First-principles data

Calculations on a Ga atom (with a share of the trapped electrons; neighbours O at 1.88, 1.92, 1.93 and 2.19 Å; nearest metal In at 2.85 Å; 1.76 Å from the defect) at an O vacancy holding one H (charge -1; as H on metal; the missing O was bonded to 1 In, 1 Ga and 1 Zn; nearest metals In at 1.7 Å, Ga at 1.8 Å, Ga at 2.7 Å, Ga at 3.1 Å and In at 3.7 Å) in amorphous 3:2:1 indium-gallium-zinc oxide with LAK ΔSCF on r²SCAN geometries (remark: not checked against measurements; a learned potential made the glass; metals trap two of the electrons, and in HSE06 such forms are almost never as stable as charge +1; includes a lasting rearrangement of the glass; without the cell's charged background, about 0.2 eV higher per unit of positive charge) yield a core-electron binding energy shift ΔCEBE of Ga 2p from the Ga mean in the defect-free film of -0.53 eV. Calculations on Hf-site Ge near the a-HfO$_{2}$/a-SiO$_{2}$ interface (0.1 Å from interface 2 in a-HfO$_{2}$, coordinated by 7 O) with HSE (remark: one site in one model; includes a wider rearrangement of the stack; involves a charge at which the stack's own anions bond to each other; not converged with the cell's size; this method missed its lab check) yield an effective correlation energy U_eff at charge state +1 of -1.83 eV. With r²SCAN+rVV10, we obtain for polar orthorhombic Hf$_{0.5}$Zr$_{0.5}$O$_{2}$ (space group Pca2_1) with 6.25% of the cations replaced by Al and 3.12% of the anions replaced by F (unstressed, disorder represented by a single Hf$_{15}$Zr$_{15}$Al$_{2}$O$_{62}$F$_{2}$ quasirandom cell) an orientationally averaged static dielectric constant, clamped cell of 22.6, a static dielectric constant along the long a axis at fixed strain of 19.0, a b-axis static k value at fixed strain of 24.2 and a static dielectric constant parallel to the polarization axis c at constant strain of 24.7. Calculations on a C atom (bonded to 3 H and C; one of 6 alike) of intact adsorbed SiH2(NHtBu)2 on pristine Ru(0001) (surface concentration Γ = 0.63 nm⁻²) with PBEsol ΔSCF on r²SCAN+rVV10 geometries (remark: its lab check passed, but had no case like this; at best metastable, as a reacted form is lower) yield a C 1s core-level binding energy relative to E$_{F}$ (calibrated against one experimental peak) of 284.63 eV. Calculations on the etch step (*Ge)(*GeH)2Ge• + Br2(g) → (*Ge)(*GeH)2GeBr + Br(g) (the dangling bond taking Br from Br2) on (110)-oriented germanium in which every top surface atom carries one H atom (1.36 nm² surface cell) with rev-vdW-DF2//r²SCAN+rVV10 (remark: r2SCAN+rVV10 missed its lab check on barriers; no saddle was found; semilocal DFT tends to lower or remove radicals' barriers; the barrier from the intact adsorbed state is unknown) yield a largest forward energy span between any two states of the reaction profile, including desorption of 0.92 eV. Calculations on a V_O–2H complex near the HfO$_{2}$/Si(001) interface (2.7 Å deep in a-HfO$_{2}$ from interface 1 (top (001) surface of Si)) with r²SCAN (remark: one site in one model; one charge is only metastable; the passivant doesn't stay bonded at the defect; the same calculation in HSE06 missed its lab check) yield a thermodynamic transition level ε(+4/+2) relative to the Si valence band maximum of -0.30 eV. Calculations on the etch step *Ga + *AsH + HF(g) + H2O(g) → *Ga-F + *AsH-H + H2O(g) (HF splitting its H-F bond over Ga and AsH, with H2O as the proton's relay) on As-dimer-terminated (2×2)-GaAs(100) with a single H on every dimer (1.28 nm² surface cell) with r²SCAN+rVV10 (remark: not checked against measurements) yield a barrier height measured from the adsorbed state of 0.99 eV, an E$_{TS}$ − E$_{separated}$ reactants of 0.04 eV and a reverse activation barrier relative to the adsorbed products of 0.49 eV. Calculations on cubic Ni (Fm$\bar{3}$m, #225) (shear plane (110), shear direction [001], remaining stresses zero) with r²SCAN yield a shear force per unit deformed area at 1.4% shear strain of 2.08 GPa, a shear force per unit deformed area at 3.5% shear strain of 5.18 GPa, a shear force per unit deformed area at 7% shear strain of 10.2 GPa, a shear force per unit deformed area at 10.5% shear strain of 14.8 GPa and a shear force per unit deformed area at 14% shear strain of 19.0 GPa. Calculations on the reaction Si-C + HCl → Si-Cl + H-C of one molecule with one Si-C bond in a-SiOC (9 at.% C, H-free, Si$_{42}$C$_{10}$O$_{64}$ supercell) (one representative site: d(Si–C) = 1.89 Å, attacked Si neighbors 2 O + 2 C, leaving C neighbors 4 Si, ∠Si–C–Si = 82°, 112°, 120° from this bond) with PBE0-D3(BJ) on r²SCAN+rVV10 geometries (remark: the same calculation in r2SCAN+rVV10 missed its lab check on reaction energies; the glass is a bond-switching model) yield an energy change on reaction, starting from the free gas and the gas-free glass (negative when favoured) of 1.04 eV. Calculations on an O atom (bonded to 1 In and 2 Ga; 1.81 Å from the defect) at interstitial H (charge -1; as a hydroxyl; nearest metals Ga at 2.5 Å, Ga at 2.5 Å, Ga at 2.7 Å, Ga at 2.9 Å and Zn at 2.9 Å) in amorphous 1:4:1 indium-gallium-zinc oxide with LAK on r²SCAN geometries (remark: such values missed their lab check; a learned potential made the glass; metals trap two of the electrons, and in HSE06 such forms are almost never as stable as charge +1; includes a lasting rearrangement of the glass) yield a nuclear quadrupole coupling constant C_Q of ¹⁷O of 3.97 MHz. With r²SCAN, we obtain for a Si dangling bond (backed by two Si and one Ge, a centre of the Pb family) with added O near the interface of SiO2 on Si0.75Ge0.25(001) strained to Si (0.9 Å into the Si0.75Ge0.25 from interface 1) (remark: one site in one model; shallow levels aren't counted; a lower structure may be missing; the passivant also bonds to other atoms; includes a wider rearrangement of the stack; its rebonding leaves an atom further out short of a bond) a stable charge state across the Si$_{0.75}$Ge$_{0.25}$ band gap of 0.00 e. Calculations on MoO$_{2}$Br$_{2}$(ads) → MoOBr$_{2}$(ads) + O(ads) on Mo(321) at a CH$_{3}$ precoverage of 7.2 nm⁻² (surface cell area 1.11 nm²) with harmonic transition-state theory on rev-vdW-DF2 (remark: this method missed its lab check on clean surfaces' barriers; the barrier may be too high, as the path starts above the reactants' lowest state; the layer rearranges into a higher form than its reference, and a lower one may exist; the search may have missed a lower arrangement of the layer; may be too fast, as any rise to the separated fragments isn't counted) yield a log10(reaction probability per collision from the gas) at 300 °C, site blocking by the layer ignored of 0.0.